Calculated properties

* magnesium mercury zinc sulfide (Mg3Hg2ZnS6) (P3m1, No. 156): PET-OMAD-S (machine-learned potential) lowest zone-center optical phonon frequency (negative if imaginary) 20.25 cm⁻¹
* Ac2 H4 S1 (R-3m, No. 166): DFT-r2SCAN lowest zone-center optical phonon frequency (negative if imaginary) 63.47 cm⁻¹, mean electronic dielectric constant ε∞ 5.484, isotropically averaged refractive index n(λ → ∞) 2.342, Δn (ne − no) -0.057
* Be2 Se4 Te1 Zn3 (Imm2, No. 44): DFT-PBEsol lowest zone-center optical phonon frequency (negative if imaginary) 51.53 cm⁻¹, mean electronic dielectric constant ε∞ 7.217, isotropically averaged refractive index n(λ → ∞) 2.686
* TiTa4 intermetallic (R-3m, No. 166), under biaxial strain of -1.2% in the (0001) plane: DFT-r2SCAN lowest zone-center optical phonon frequency (negative if imaginary) 89.72 cm⁻¹
* Ta4Pd intermetallic (Fmmm, No. 69): DFT-HSE06 lowest zone-center optical phonon frequency (negative if imaginary) 42.22 cm⁻¹
* Hg3 S2 Te1 (C2, No. 5): PET-OMat-S (machine-learned potential) lowest zone-center optical phonon frequency (negative if imaginary) 23.17 cm⁻¹
* orthorhombic Sb2Se3, -1% [001] uniaxial strain: rVV10 lowest zone-center optical phonon frequency (negative if imaginary) 11.21 cm⁻¹
* In4Al3P6Sb (Cm), +4.5% shear strain between [001] and [010]: DFT-r2SCAN lowest zone-center optical phonon frequency (negative if imaginary) 55.61 cm⁻¹
* HfTa2N (P4/nmm): DFT-HSE06 lowest zone-center optical phonon frequency (negative if imaginary) 78.87 cm⁻¹
* Ga2 S1 Te3 Tl2 (P3m1, No. 156): rVV10 lowest zone-center optical phonon frequency (negative if imaginary) 14.66 cm⁻¹
* Al4 B1 P5 (R3m, No. 160): DFT-PBEsol lowest zone-center optical phonon frequency (negative if imaginary) 70.21 cm⁻¹
* Al1 In3 P2 Sb2 (P3m1, No. 156): DFT-PBEsol lowest zone-center optical phonon frequency (negative if imaginary) 24.81 cm⁻¹
* Bi1 Cl1 S2 Sr1 (C2/m, No. 12): DFT-PBEsol lowest zone-center optical phonon frequency (negative if imaginary) 17.76 cm⁻¹, mean electronic dielectric constant ε∞ 5.736, isotropically averaged refractive index n(λ → ∞) 2.395
* BaMg2Bi2 (I4/mmm): PET-MAD-S 1.6 (machine-learned potential) lowest zone-center optical phonon frequency (negative if imaginary) 51.64 cm⁻¹, lattice thermal conductivity (κxx + κyy + κzz)/3 at 300 K 1.687 W/m-K, κph(300 K) perpendicular to the c axis 2.007 W/m-K, lattice thermal conductivity κL along c at 300 K 1.047 W/m-K, average κL at 300 K (isotopically pure) 1.774 W/m-K
* PbFCl-type LaSeF: PET-MAD-S 1.6 (machine-learned potential) lowest zone-center optical phonon frequency (negative if imaginary) 72.13 cm⁻¹, lattice thermal conductivity (κxx + κyy + κzz)/3 at 300 K 3.593 W/m-K, κph(300 K) perpendicular to the c axis 3.901 W/m-K, lattice thermal conductivity κL along c at 300 K 2.977 W/m-K, average κL at 300 K (isotopically pure) 3.621 W/m-K
* potassium mercury indium selenide (KHg2InSe4) (I222, No. 23), +3% shear deformation between [100] and [010]: DFT-r2SCAN lowest zone-center optical phonon frequency (negative if imaginary) 35.42 cm⁻¹, mean electronic dielectric constant ε∞ 5.799, isotropically averaged refractive index n(λ → ∞) 2.408
* Al1 Ga2 P2 Sb1 (Cm, No. 8), under biaxial strain of -2% in the (100) plane: DFT-r2SCAN lowest zone-center optical phonon frequency (negative if imaginary) 76.98 cm⁻¹
* strontium scandium oxide (Sr3Sc2O6) (I4/mmm, No. 139), under biaxial strain of -2.4% in the (001) plane: DFT-r2SCAN lowest zone-center optical phonon frequency (negative if imaginary) 80.75 cm⁻¹, mean electronic dielectric constant ε∞ 3.761, isotropically averaged refractive index n(λ → ∞) 1.939, Δn (ne − no) -0.018
* AgTaW2Mo4 intermetallic (P4/mmm, No. 123): EAM (force field) lowest zone-center optical phonon frequency (negative if imaginary) 112.5 cm⁻¹
* Nb2MoRh intermetallic (Fm-3m, No. 225): PET-OMAD-S (machine-learned potential) lowest zone-center optical phonon frequency (negative if imaginary) 151.7 cm⁻¹
* lanthanum zinc silicide (LaZnSi) (P-6m2, No. 187), (0001) biaxial strain, ε∥ = +3%, ε⊥ = 0: DFT-HSE06 lowest zone-center optical phonon frequency (negative if imaginary) 106.1 cm⁻¹
* CdMg2S2Se (R3m), at 8 GPa: PET-OMat-S+D3(BJ) (machine-learned potential) lowest zone-center optical phonon frequency (negative if imaginary) 14.76 cm⁻¹
* strontium iron iridium selenide (SrFeIrSe6) (P312, No. 149): DFT-HSE06 (remark: doubtful) lowest zone-center optical phonon frequency (negative if imaginary) -28.99 cm⁻¹
* iron silicide (FeSi2) (Fm-3m, No. 225): DFT-HSE06 lowest zone-center optical phonon frequency (negative if imaginary) 275.8 cm⁻¹
* infinite-layer SrCuO2 (P4/mmm, No. 123), under biaxial strain of +0.8% in the (001) plane: PET-OMAD-S (machine-learned potential) lowest zone-center optical phonon frequency (negative if imaginary) 143.0 cm⁻¹
* strontium hafnium oxide (Sr2HfO4) (Pbam, No. 55), under biaxial strain of +3% in the (001) plane: PET-OMat-S (machine-learned potential) lowest zone-center optical phonon frequency (negative if imaginary) 53.53 cm⁻¹
* yttrium niobium nitride (YNbN2) (R-3m, No. 166): PET-OMAD-S (machine-learned potential) lowest zone-center optical phonon frequency (negative if imaginary) 156.6 cm⁻¹
* WMoIrCo intermetallic (Pmmm, No. 47), under biaxial strain of +2.4% in the (001) plane: DFT-PBEsol lowest zone-center optical phonon frequency (negative if imaginary) 115.3 cm⁻¹
* magnesium lutetium hafnium oxide (MgLu2HfO6) (R-3, No. 148): DFT-HSE06 lowest zone-center optical phonon frequency (negative if imaginary) 112.0 cm⁻¹
* As1 In2 P1 Se8 (P1, No. 1): PET-MAD-S 1.6+D3(BJ) (machine-learned potential) lowest zone-center optical phonon frequency (negative if imaginary) 40.30 cm⁻¹
* mercury fluoride (HgF2) (Pnma, No. 62): DFT-r2SCAN lowest zone-center optical phonon frequency (negative if imaginary) 39.02 cm⁻¹
* Br1 I2 Sc1 (C2/m, No. 12): HSE06+D3 lowest zone-center optical phonon frequency (negative if imaginary) 25.69 cm⁻¹